HSE06 predicts that tin ditelluride in P-3m1, trigonal (remark: doubtful) has an electronic DOS in a window of about ±0.4 eV centered on the Fermi energy of 0.511 states/eV per atom.

SG4 predicts that LaCuAl3 in Fmm2 has an electronic DOS in a window of about ±0.4 eV centered on the Fermi energy of 0.294 states/eV per atom.

PBEsol gives a substitutional Ga impurity at the Ge site in Hf3Zr2Ge3 in P6_3/mcm, hexagonal (substituted fraction x = 1/12) an electronic DOS in a window of about ±0.4 eV centered on the Fermi energy of 0.500 states/eV per atom.

PBEsol gives a neutral Pd vacancy (next to 2 Ni, 2 Pd and 6 Si) in IrPd3Ni4Si8 in Cm (32-atom cell) an electronic DOS in a window of about ±0.4 eV centered on the Fermi energy of 0.295 states/eV per atom.

PBEsol predicts that Ti2V2AlN3 in P6_3/mmc, hexagonal has an electronic DOS in a window of about ±0.4 eV centered on the Fermi energy of 0.525 states/eV per atom.

WC predicts that Sn5Se5S in C2/m, monoclinic has an electronic DOS in a window of about ±0.4 eV centered on the Fermi energy of 0.422 states/eV per atom.

r2SCAN predicts that a substitutional Co impurity at the Ni site in B2 NiMn in Pm-3m, cubic (substituted fraction x = 1/16) has an electronic DOS in a window of about ±0.4 eV centered on the Fermi energy of 0.432 states/eV per atom, a DOS spin polarization near E_F of -26.91 %, a total magnetization of the cell of 76.52 μB and a largest atomic spin magnetic moment of 3.842 μB.

PBEsol gives a neutral Ca vacancy in CaMg2Au2 in P4/mmm, tetragonal (30-atom simulation cell) an electronic DOS in a window of about ±0.4 eV centered on the Fermi energy of 0.436 states/eV per atom.

PBEsol predicts that a substitutional Ga impurity at the Sn site in Au4In2SnSb in I4/mmm, tetragonal (substituted fraction x = 1/4) (remark: doubtful) has an electronic DOS in a window of about ±0.4 eV centered on the Fermi energy of 0.376 states/eV per atom.

r2SCAN gives a substitutional Fe impurity at the In site in Cu3Au-type Pt3In (substituted fraction x = 1/8) an electronic DOS in a window of about ±0.4 eV centered on the Fermi energy of 0.653 states/eV per atom, a DOS spin polarization near E_F of 0.93 % and a largest atomic spin magnetic moment of 3.664 μB.

SCAN predicts that a substitutional Ga impurity at the Zn site in Mg6ZnAl in C2/m, monoclinic (substituted fraction x = 1/4) has an electronic DOS in a window of about ±0.4 eV centered on the Fermi energy of 0.363 states/eV per atom.

rev-vdW-DF2 predicts that a neutral interstitial H atom in Ca3La2 in R-3m, rhombohedral (35-atom simulation cell) has an electronic DOS in a window of about ±0.4 eV centered on the Fermi energy of 1.397 states/eV per atom.

HSE06 gives a neutral Ni vacancy (12-fold site) in dinickel silicide in Pmmn, orthorhombic (36-atom simulation cell) an electronic DOS in a window of about ±0.4 eV centered on the Fermi energy of 0.247 states/eV per atom.

PBEsol gives a substitutional Ga impurity at the Sn site in Heusler MnCo2Sn (substituted fraction x = 1/8) an electronic DOS in a window of about ±0.4 eV centered on the Fermi energy of 0.480 states/eV per atom, a DOS spin polarization near E_F of 49.15 %, a total magnetization of the cell of 39.2 μB and a largest atomic spin magnetic moment of 3.190 μB.

HSE12 gives BaCuAlSi2 in I-4m2, tetragonal an electronic DOS in a window of about ±0.4 eV centered on the Fermi energy of 0.155 states/eV per atom.

PBEsol predicts that a neutral Pt-on-La antisite (next to 3 Au and 10 Zn) in La2PtAuZn4 in Amm2, orthorhombic (32-atom simulation cell) has an electronic DOS in a window of about ±0.4 eV centered on the Fermi energy of 0.526 states/eV per atom.

r2SCAN+SOC predicts that a substitutional La impurity at the Y site in YZrZn2 in Fm-3m, cubic (substituted fraction x = 1/8) has an electronic DOS in a window of about ±0.4 eV centered on the Fermi energy of 0.851 states/eV per atom.

r2SCAN gives a substitutional Li impurity in diamond cubic tin (substituted fraction x = 1/32) an electronic DOS in a window of about ±0.4 eV centered on the Fermi energy of 0.270 states/eV per atom.

r2SCAN+SOC predicts that Y12SiGeTe6Se4 in C2/m has an electronic DOS in a window of about ±0.4 eV centered on the Fermi energy of 0.394 states/eV per atom.

PBEsol predicts that a neutral Ge-on-Sn antisite in Yb2SnGe2 in P4/mbm, tetragonal (30-atom simulation cell) (remark: doubtful: the average over energy may be far from the value at the Fermi level itself, and can even change the other way) has an electronic DOS in a window of about ±0.4 eV centered on the Fermi energy of 4.203 states/eV per atom.

HSE06 gives NiAs-type AuSn an electronic DOS in a window of about ±0.4 eV centered on the Fermi energy of 0.274 states/eV per atom.

MS-PBEl gives neutral interstitial Al in Ag3Al5 in P2/m, monoclinic (32-atom simulation cell) an electronic DOS in a window of about ±0.4 eV centered on the Fermi energy of 0.286 states/eV per atom.

r2SCAN+SOC gives Bi substituting for In in In in I4/mmm (1 in 32) an electronic DOS in a window of about ±0.4 eV centered on the Fermi energy of 0.397 states/eV per atom.

MS-B86bl predicts that A15 Nb3Ir has an electronic DOS in a window of about ±0.4 eV centered on the Fermi energy of 0.734 states/eV per atom.

PBEsol gives a neutral In vacancy in MgRhIn2 in Cmcm (24-atom cell) an electronic DOS in a window of about ±0.4 eV centered on the Fermi energy of 0.403 states/eV per atom.

SG4 predicts that La6ZrO12 in R-3, rhombohedral has an electronic DOS in a window of about ±0.4 eV centered on the Fermi energy of 1.052 states/eV per atom.

r2SCAN+SOC gives Hf4NbN4 in I4/m, tetragonal an electronic DOS in a window of about ±0.4 eV centered on the Fermi energy of 0.307 states/eV per atom.

r2SCAN+SOC gives HfAu6In in C2/m, monoclinic an electronic DOS in a window of about ±0.4 eV centered on the Fermi energy of 0.245 states/eV per atom.

PBEsol predicts that a substitutional Sb impurity at the Sn site (5-fold site) in Ba2Pd4Sn3Bi in C222, orthorhombic (substituted fraction x = 1/9) has an electronic DOS in a window of about ±0.4 eV centered on the Fermi energy of 0.534 states/eV per atom.

r2SCAN gives Zr3Pd5 in P4/mmm, tetragonal an electronic DOS in a window of about ±0.4 eV centered on the Fermi energy of 0.550 states/eV per atom.

PBEsol predicts that NdP5 in P2_1/m, monoclinic (remark: doubtful: the result may owe much to the strain of another method's geometry) has an electronic DOS in a window of about ±0.4 eV centered on the Fermi energy of 0.943 states/eV per atom.

r2SCAN predicts that Sr2Pd4As3 in C2 has an electronic DOS in a window of about ±0.4 eV centered on the Fermi energy of 0.391 states/eV per atom.